First-principles data

Ga2AlBN4 [Pm, monoclinic], constrained to the In2AlBN4 lattice / LDA (remark: doubtful) / hole mass (harmonic mean over directions): 0.426 m_e
InGa2AlAs4 [Cm], +1.5% uniaxial strain along [001], other dimensions held / PBE / hole mass (harmonic mean over directions): 0.089 m_e
ordered Ge0.25Si0.75O2 [Cmmm, orthorhombic], (001)-plane biaxial strain: -0.8% / PBEsol / hole mass (harmonic mean over directions): 1.210 m_e / energy relative to the unstrained cell: 1.879 meV/atom / mean in-plane stress, positive in tension: -4.095 GPa
GeBi2Sb2S7 [P-3m1, trigonal] / rev-vdW-DF2 / hole mass (harmonic mean over directions): 0.386 m_e
B2NP [P-4m2, tetragonal] / PBE+D3(BJ) / hole mass (harmonic mean over directions): 0.268 m_e / shear modulus (Hill average): 221.1 GPa / Young's modulus (Hill average): 500.1 GPa / elastic constant C11: 518.1 GPa / elastic constant C12: 29.27 GPa
ordered GaP0.4As0.6 [Imm2, orthorhombic] / r2SCAN / hole mass (harmonic mean over directions): 0.194 m_e
cubic BaTiO3 [Pm-3m] / PW91+U (remark: doubtful) / hole mass (harmonic mean over directions): 1.151 m_e
Mg2PBr [R3m], -3% biaxial strain in the (11-20) plane / PBEsol (remark: doubtful: the gap is so narrow that the bands may be inverted) / hole mass (harmonic mean over directions): 0.283 m_e
Zr3Si3N8 [R3, rhombohedral] / PBEsol / hole mass (harmonic mean over directions): 1.352 m_e
LuYO3 [P6_3/mmc, hexagonal] / r2SCAN (remark: doubtful) / hole mass (harmonic mean over directions): 1.148 m_e
2H-PbI2, (0001)-plane biaxial strain: -1.2% / PBEsol+D3(BJ) / hole mass (harmonic mean over directions): 0.404 m_e / energy relative to the unstrained cell: 1.005 meV/atom / mean in-plane stress, positive in tension: -0.354 GPa
LuScTa2O8 [C2, monoclinic], (001)-plane biaxial strain: -1% / PBE / hole mass (harmonic mean over directions): 2.041 m_e / energy relative to the unstrained cell: 1.726 meV/atom / mean in-plane stress, positive in tension: -2.398 GPa